Relaxed structures from a DFT study of Pt on Si's site at the 90° Shockley partial in Si (Fd-3m)

They can include metastable forms and reference structures, such as a clean host or a free molecule. Learned potentials proposed many of the starting structures, and made any amorphous part.

The defect in the dipole's cell (PtSi575, charge -2), relaxed in r2SCAN:
576
Lattice="18.8433 -18.9121 -0.0004 21.0148 18.9121 -0.0003 0 0 15.3992" pbc="T T T"
Si 23.084 -12.993 0.046
Si 18.671 -12.202 0.042
Si 25.257 -12.159 0.037
Si 11.931 -9.849 0.035
Si 18.641 -9.841 0
Si 14.169 -9.047 0.002
Si 9.705 -5.784 0.049
Si 30.718 5.791 0.049
Si 26.26 9.049 0.007
Si 21.788 9.847 0.002
Si 28.496 9.859 0.036
Si 15.161 12.172 0.034
Si 21.751 12.209 0.041
Si 17.335 13.003 0.041
Si 21.005 -16.152 0.103
Si 16.55 -15.351 0.092
Si 16.456 -12.99 0.05
Si 7.474 -6.654 0.053
Si 9.695 -3.368 0.069
Si 31.791 -2.897 0.095
Si 5.062 -2.748 0.11
Si 35.353 2.758 0.107
Si 8.649 2.895 0.128
Si 30.722 3.375 0.067
Si 4.338 3.567 0.102
Si 32.947 6.663 0.053
Si 23.966 12.998 0.051
Si 17.229 15.356 0.098
Si 23.865 15.358 0.093
Si 19.407 16.161 0.1
Si 37.931 -0.393 0.187
Si 2.473 0.401 0.191
Si 35.671 0.398 0.248
Si 4.731 -0.393 0.258
Si 31.338 -0.617 0.44
Si 9.091 0.616 0.529
Si 29.132 -0.57 1.379
Si 11.361 0.624 1.432
Si 28.665 -2.848 1.748
Si 15.757 -0.395 1.697
Si 26.379 -5.902 1.841
Si 26.453 -3.56 1.811
Si 13.152 -3.471 1.827
Si 19.911 -3.539 1.831
Si 15.454 -2.74 1.822
Si 22.149 -2.736 1.826
Si 22.485 -0.39 1.786
Si 18.021 0.392 1.761
Si 24.788 0.367 1.777
Si 18.299 2.742 1.818
Si 25.025 2.722 1.844
Si 11.779 2.906 1.786
Si 20.539 3.543 1.834
Si 13.994 3.594 1.804
Si 14.056 5.933 1.842
Si 15.296 -9.837 1.931
Si 21.95 -9.843 1.919
Si 28.52 -9.797 1.864
Si 17.527 -9.054 1.919
Si 24.147 -9.032 1.907
Si 30.727 -6.777 1.859
Si 17.563 -6.69 1.877
Si 24.174 -6.687 1.867
Si 13.087 -5.851 1.882
Si 19.796 -5.899 1.869
Si 27.33 3.432 1.876
Si 27.354 5.828 1.893
Si 20.642 5.903 1.87
Si 16.262 6.702 1.866
Si 22.877 6.691 1.883
Si 9.688 6.799 1.86
Si 16.28 9.047 1.905
Si 22.903 9.056 1.921
Si 11.901 9.818 1.865
Si 25.134 9.844 1.934
Si 18.477 9.853 1.917
Si 17.689 -16.143 2.025
Si 19.888 -15.351 2.02
Si 13.09 -13.017 1.984
Si 19.786 -12.994 1.973
Si 15.315 -12.21 1.968
Si 21.984 -12.198 1.964
Si 10.816 -9.021 1.961
Si 10.829 -6.618 1.961
Si 32.905 -5.97 1.963
Si 6.317 -5.886 1.984
Si 32.832 -3.638 2.035
Si 6.243 -3.513 2.021
Si 34.966 -2.752 2.031
Si 8.464 -2.647 2.03
Si 31.939 2.662 2.031
Si 5.438 2.768 2.038
Si 34.163 3.518 2.015
Si 7.568 3.659 2.041
Si 7.509 5.991 1.968
Si 29.603 6.63 1.966
Si 29.612 9.033 1.96
Si 18.435 12.208 1.96
Si 25.105 12.216 1.969
Si 20.634 13.002 1.971
Si 20.526 15.359 2.017
Si 22.724 16.151 2.025
Si 1.399 -0.401 2.11
Si 39.003 0.407 2.107
Si 34.583 -0.405 2.193
Si 5.801 0.42 2.206
Si 32.286 0.314 2.343
Si 8.083 -0.31 2.389
Pt 28.077 0.353 3.296
Si 12.382 -0.303 3.426
Si 14.677 0.404 3.596
Si 29.604 -3.715 3.724
Si 25.4 -2.755 3.731
Si 12.028 -2.645 3.744
Si 25.907 -0.461 3.69
Si 19.103 -0.399 3.69
Si 21.363 0.401 3.695
Si 15.005 2.748 3.72
Si 17.229 3.536 3.745
Si 10.776 3.756 3.736
Si 18.635 -9.848 3.849
Si 25.226 -9.825 3.837
Si 20.848 -9.058 3.839
Si 27.421 -9.046 3.79
Si 14.208 -6.655 3.811
Si 20.879 -6.703 3.798
Si 27.418 -6.726 3.772
Si 29.628 -6.024 3.768
Si 16.46 -5.894 3.798
Si 23.089 -5.904 3.788
Si 23.197 -3.558 3.751
Si 16.561 -3.533 3.752
Si 18.822 -2.748 3.751
Si 28.506 2.616 3.792
Si 21.634 2.753 3.752
Si 23.901 3.531 3.759
Si 17.33 5.894 3.785
Si 23.987 5.897 3.801
Si 10.782 6.061 3.773
Si 13.001 6.74 3.771
Si 19.546 6.695 3.798
Si 26.242 6.666 3.815
Si 13 9.061 3.788
Si 19.573 9.055 3.836
Si 15.196 9.838 3.834
Si 21.789 9.847 3.849
Si 16.544 -15.353 3.942
Si 16.451 -12.993 3.899
Si 23.083 -12.993 3.896
Si 18.666 -12.207 3.892
Si 25.256 -12.159 3.887
Si 11.947 -9.825 3.885
Si 14.18 -9.031 3.852
Si 7.476 -6.655 3.903
Si 9.706 -5.785 3.899
Si 9.697 -3.369 3.918
Si 30.745 3.453 3.92
Si 30.753 5.839 3.901
Si 32.968 6.7 3.902
Si 26.261 9.049 3.852
Si 28.497 9.858 3.885
Si 15.159 12.173 3.879
Si 21.752 12.208 3.889
Si 17.334 13.005 3.889
Si 23.967 12.998 3.899
Si 17.228 15.358 3.941
Si 23.866 15.358 3.942
Si 19.406 16.162 3.949
Si 21.005 -16.153 3.953
Si 31.727 -2.849 3.959
Si 5.063 -2.748 3.958
Si 37.923 -0.393 4.037
Si 2.474 0.401 4.04
Si 35.345 2.758 3.954
Si 8.649 2.894 3.978
Si 4.338 3.567 3.952
Si 4.732 -0.393 4.107
Si 35.66 0.4 4.094
Si 31.171 -0.571 4.298
Si 9.094 0.616 4.379
Si 28.857 -0.54 5.225
Si 11.363 0.624 5.282
Si 15.754 -0.396 5.545
Si 24.689 0.371 5.537
Si 28.6 -2.86 5.632
Si 22.424 -0.389 5.621
Si 18.018 0.391 5.606
Si 11.779 2.906 5.635
Si 28.52 -9.797 5.712
Si 30.727 -6.779 5.696
Si 17.562 -6.691 5.728
Si 24.157 -6.705 5.719
Si 13.087 -5.85 5.731
Si 19.794 -5.902 5.719
Si 26.361 -5.94 5.701
Si 26.409 -3.609 5.657
Si 13.152 -3.471 5.677
Si 19.905 -3.542 5.681
Si 15.454 -2.74 5.671
Si 22.139 -2.739 5.669
Si 18.298 2.741 5.666
Si 25.019 2.725 5.666
Si 20.537 3.543 5.677
Si 27.32 3.497 5.652
Si 13.995 3.593 5.653
Si 14.056 5.932 5.691
Si 20.641 5.903 5.717
Si 27.342 5.868 5.748
Si 16.263 6.702 5.714
Si 22.876 6.693 5.727
Si 9.688 6.798 5.71
Si 11.901 9.816 5.709
Si 13.092 -13.01 5.832
Si 19.783 -12.998 5.822
Si 15.317 -12.208 5.82
Si 21.981 -12.203 5.815
Si 21.944 -9.85 5.77
Si 15.296 -9.836 5.781
Si 17.527 -9.055 5.77
Si 10.817 -9.018 5.811
Si 24.139 -9.045 5.76
Si 10.829 -6.615 5.813
Si 32.902 -5.964 5.803
Si 6.318 -5.885 5.833
Si 7.509 5.991 5.818
Si 29.601 6.64 5.81
Si 16.281 9.047 5.752
Si 29.612 9.039 5.814
Si 22.903 9.057 5.768
Si 25.134 9.845 5.781
Si 18.478 9.853 5.765
Si 18.436 12.208 5.807
Si 25.106 12.216 5.818
Si 20.635 13.002 5.819
Si 17.688 -16.144 5.873
Si 19.887 -15.353 5.869
Si 32.827 -3.628 5.861
Si 6.243 -3.513 5.87
Si 34.964 -2.755 5.872
Si 8.465 -2.647 5.88
Si 31.949 2.68 5.866
Si 5.439 2.768 5.887
Si 34.174 3.527 5.871
Si 7.568 3.659 5.89
Si 20.526 15.358 5.864
Si 22.724 16.151 5.873
Si 1.4 -0.401 5.958
Si 34.556 -0.413 6.023
Si 39.003 0.407 5.952
Si 5.803 0.42 6.055
Si 8.084 -0.31 6.239
Si 32.246 0.317 6.165
Si 12.382 -0.303 7.277
Si 27.996 0.324 7.283
Si 14.676 0.403 7.447
Si 19.085 -0.4 7.544
Si 25.716 -0.395 7.472
Si 21.339 0.404 7.543
Si 27.425 -9.054 7.644
Si 27.425 -6.735 7.625
Si 29.64 -6.042 7.613
Si 16.453 -5.901 7.648
Si 23.096 -5.89 7.64
Si 29.63 -3.734 7.563
Si 16.554 -3.538 7.604
Si 23.197 -3.534 7.602
Si 18.815 -2.752 7.602
Si 25.416 -2.745 7.576
Si 12.028 -2.644 7.594
Si 15.005 2.747 7.569
Si 28.386 2.666 7.596
Si 21.627 2.755 7.599
Si 17.229 3.535 7.593
Si 23.897 3.535 7.588
Si 10.776 3.755 7.586
Si 17.331 5.892 7.633
Si 23.983 5.902 7.648
Si 10.782 6.061 7.623
Si 13.002 6.74 7.62
Si 19.546 6.695 7.645
Si 13 9.061 7.635
Si 16.455 -12.99 7.75
Si 23.083 -12.994 7.746
Si 18.67 -12.204 7.742
Si 25.257 -12.161 7.738
Si 11.93 -9.847 7.735
Si 18.638 -9.844 7.7
Si 25.227 -9.828 7.688
Si 20.852 -9.051 7.69
Si 14.169 -9.047 7.702
Si 14.199 -6.666 7.661
Si 20.883 -6.693 7.65
Si 9.706 -5.782 7.75
Si 30.716 5.798 7.747
Si 26.231 6.691 7.666
Si 19.573 9.054 7.684
Si 26.255 9.067 7.71
Si 15.197 9.839 7.679
Si 21.789 9.847 7.697
Si 28.496 9.864 7.737
Si 15.159 12.176 7.721
Si 21.752 12.208 7.737
Si 17.334 13.003 7.736
Si 23.967 12.998 7.747
Si 21.005 -16.153 7.802
Si 16.551 -15.351 7.792
Si 7.475 -6.651 7.755
Si 9.696 -3.367 7.769
Si 31.76 -2.879 7.811
Si 5.064 -2.748 7.808
Si 35.353 2.76 7.802
Si 8.649 2.894 7.828
Si 30.721 3.381 7.765
Si 4.339 3.566 7.802
Si 32.947 6.666 7.753
Si 17.228 15.357 7.786
Si 23.867 15.358 7.79
Si 19.407 16.161 7.794
Si 37.918 -0.394 7.875
Si 2.476 0.401 7.887
Si 35.65 0.397 7.923
Si 4.734 -0.393 7.955
Si 31.308 -0.597 8.196
Si 9.092 0.616 8.23
Si 29.046 -0.617 9.103
Si 11.362 0.623 9.133
Si 15.749 -0.395 9.399
Si 24.663 0.404 9.421
Si 30.734 -6.785 9.548
Si 26.371 -5.926 9.545
Si 26.429 -3.587 9.505
Si 13.15 -3.472 9.528
Si 19.9 -3.541 9.532
Si 28.642 -2.899 9.476
Si 15.451 -2.741 9.523
Si 22.135 -2.737 9.524
Si 22.407 -0.386 9.469
Si 18.011 0.393 9.462
Si 18.296 2.743 9.517
Si 24.978 2.75 9.526
Si 11.78 2.906 9.485
Si 20.535 3.546 9.527
Si 27.278 3.49 9.532
Si 13.996 3.591 9.502
Si 14.058 5.93 9.539
Si 15.294 -9.838 9.632
Si 21.948 -9.846 9.619
Si 28.523 -9.802 9.565
Si 17.526 -9.055 9.62
Si 24.144 -9.039 9.609
Si 17.56 -6.692 9.579
Si 24.165 -6.695 9.568
Si 13.085 -5.852 9.582
Si 19.792 -5.901 9.57
Si 20.638 5.906 9.568
Si 27.337 5.869 9.586
Si 16.265 6.7 9.562
Si 22.872 6.694 9.577
Si 9.689 6.794 9.561
Si 16.282 9.044 9.598
Si 22.9 9.059 9.619
Si 11.905 9.81 9.559
Si 18.479 9.85 9.614
Si 25.129 9.855 9.636
Si 17.692 -16.143 9.723
Si 19.889 -15.351 9.719
Si 13.09 -13.016 9.682
Si 19.786 -12.995 9.672
Si 15.317 -12.21 9.669
Si 21.984 -12.2 9.665
Si 10.814 -9.023 9.661
Si 10.827 -6.618 9.663
Si 32.913 -5.98 9.655
Si 6.316 -5.883 9.684
Si 32.848 -3.647 9.72
Si 6.242 -3.512 9.721
Si 34.979 -2.758 9.724
Si 8.464 -2.646 9.73
Si 31.956 2.662 9.721
Si 5.438 2.767 9.737
Si 34.177 3.523 9.717
Si 7.568 3.658 9.741
Si 7.51 5.989 9.668
Si 29.597 6.631 9.662
Si 29.61 9.036 9.662
Si 18.438 12.206 9.655
Si 25.102 12.224 9.671
Si 20.636 13 9.667
Si 20.528 15.357 9.711
Si 22.725 16.15 9.721
Si 1.399 -0.401 9.801
Si 39.003 0.407 9.792
Si 34.61 -0.409 9.887
Si 5.801 0.42 9.905
Si 8.082 -0.309 10.089
Si 32.329 0.32 10.055
Si 12.381 -0.303 11.129
Si 28.049 0.316 11.092
Si 25.757 -0.394 11.309
Si 14.676 0.404 11.302
Si 29.647 -3.747 11.426
Si 23.207 -3.528 11.45
Si 25.43 -2.74 11.426
Si 12.027 -2.645 11.445
Si 19.088 -0.399 11.396
Si 21.342 0.407 11.403
Si 15.006 2.748 11.422
Si 28.398 2.657 11.444
Si 17.23 3.537 11.447
Si 10.777 3.754 11.436
Si 18.64 -9.842 11.55
Si 25.228 -9.826 11.538
Si 20.855 -9.048 11.539
Si 27.424 -9.05 11.492
Si 14.198 -6.667 11.512
Si 20.887 -6.689 11.499
Si 27.426 -6.73 11.473
Si 29.646 -6.052 11.465
Si 16.453 -5.901 11.499
Si 23.102 -5.886 11.489
Si 16.554 -3.538 11.455
Si 18.815 -2.751 11.454
Si 21.618 2.759 11.454
Si 23.88 3.545 11.46
Si 17.33 5.894 11.486
Si 23.976 5.909 11.502
Si 10.783 6.059 11.474
Si 13.003 6.735 11.468
Si 19.546 6.694 11.5
Si 26.229 6.68 11.517
Si 13.005 9.053 11.483
Si 19.572 9.054 11.537
Si 15.202 9.83 11.528
Si 16.553 -15.349 11.641
Si 16.456 -12.989 11.599
Si 23.084 -12.993 11.596
Si 18.671 -12.202 11.591
Si 25.257 -12.16 11.587
Si 11.93 -9.849 11.585
Si 14.169 -9.048 11.553
Si 7.473 -6.653 11.604
Si 9.705 -5.784 11.599
Si 9.695 -3.368 11.619
Si 30.73 3.378 11.616
Si 30.717 5.795 11.599
Si 32.948 6.664 11.603
Si 26.255 9.06 11.554
Si 21.788 9.846 11.55
Si 28.495 9.86 11.586
Si 15.169 12.162 11.572
Si 21.75 12.208 11.589
Si 17.341 12.999 11.586
Si 23.964 13 11.602
Si 17.24 15.352 11.638
Si 23.863 15.36 11.643
Si 19.416 16.159 11.644
Si 21.005 -16.153 11.652
Si 31.777 -2.889 11.662
Si 5.061 -2.748 11.658
Si 37.945 -0.393 11.728
Si 2.47 0.4 11.737
Si 35.357 2.759 11.653
Si 8.649 2.894 11.678
Si 4.339 3.566 11.652
Si 4.729 -0.393 11.805
Si 35.692 0.402 11.784
Si 31.334 -0.607 12.045
Si 9.092 0.615 12.08
Si 29.068 -0.611 12.933
Si 11.361 0.624 12.984
Si 28.658 -2.892 13.33
Si 15.757 -0.395 13.252
Si 22.433 -0.385 13.317
Si 18.022 0.392 13.32
Si 24.7 0.4 13.273
Si 11.78 2.906 13.336
Si 28.522 -9.799 13.414
Si 30.741 -6.798 13.397
Si 17.562 -6.691 13.428
Si 24.17 -6.691 13.418
Si 13.085 -5.852 13.432
Si 19.795 -5.899 13.42
Si 26.376 -5.919 13.394
Si 26.442 -3.58 13.358
Si 13.151 -3.472 13.378
Si 19.906 -3.539 13.381
Si 15.452 -2.74 13.374
Si 22.143 -2.734 13.373
Si 18.298 2.742 13.371
Si 24.987 2.748 13.377
Si 20.537 3.543 13.389
Si 27.286 3.481 13.386
Si 13.995 3.595 13.354
Si 14.056 5.934 13.393
Si 20.64 5.903 13.422
Si 27.34 5.861 13.434
Si 16.263 6.702 13.416
Si 22.875 6.691 13.438
Si 9.688 6.797 13.41
Si 11.908 9.801 13.406
Si 13.092 -13.017 13.533
Si 19.787 -12.994 13.522
Si 15.318 -12.209 13.519
Si 21.985 -12.198 13.514
Si 15.296 -9.838 13.482
Si 21.95 -9.844 13.469
Si 17.527 -9.054 13.47
Si 10.814 -9.024 13.511
Si 24.146 -9.035 13.458
Si 10.827 -6.619 13.512
Si 32.92 -5.992 13.501
Si 6.315 -5.884 13.534
Si 7.51 5.989 13.518
Si 29.598 6.629 13.513
Si 16.281 9.047 13.455
Si 29.61 9.034 13.511
Si 22.901 9.057 13.472
Si 25.132 9.845 13.487
Si 18.478 9.852 13.467
Si 18.436 12.207 13.51
Si 25.104 12.217 13.52
Si 20.635 13.001 13.52
Si 17.691 -16.143 13.574
Si 19.889 -15.351 13.569
Si 32.863 -3.664 13.568
Si 6.241 -3.512 13.57
Si 34.987 -2.762 13.571
Si 8.463 -2.647 13.58
Si 31.959 2.657 13.576
Si 5.437 2.767 13.587
Si 34.178 3.523 13.567
Si 7.568 3.658 13.59
Si 20.525 15.358 13.567
Si 22.723 16.152 13.575
Si 1.401 -0.4 13.658
Si 34.63 -0.411 13.727
Si 39.006 0.408 13.654
Si 5.799 0.419 13.755
Si 8.081 -0.31 13.939
Si 32.362 0.316 13.894
Si 28.087 0.298 14.93
Si 12.381 -0.303 14.977
Si 14.676 0.405 15.149
Si 19.113 -0.401 15.249
Si 25.791 -0.392 15.17
Si 27.424 -9.046 15.34
Si 20.89 -6.688 15.348
Si 27.43 -6.726 15.323
Si 29.652 -6.056 15.306
Si 16.455 -5.9 15.348
Si 23.104 -5.882 15.338
Si 29.661 -3.755 15.275
Si 16.558 -3.537 15.303
Si 23.214 -3.525 15.3
Si 18.821 -2.75 15.303
Si 25.437 -2.733 15.276
Si 12.027 -2.644 15.294
Si 21.381 0.398 15.266
Si 28.4 2.637 15.296
Si 15.004 2.748 15.271
Si 21.635 2.752 15.309
Si 17.228 3.537 15.297
Si 23.904 3.526 15.328
Si 10.776 3.756 15.286
Si 17.33 5.895 15.336
Si 10.782 6.061 15.323
Si 13.001 6.742 15.322
Si 13 9.063 15.341
Si 25.229 -9.825 15.387
Si 20.855 -9.047 15.389
Si 14.2 -6.666 15.361
Si 23.987 5.894 15.357
Si 19.546 6.696 15.35
Si 26.241 6.664 15.375
Si 19.573 9.055 15.388
Si 15.197 9.837 15.385
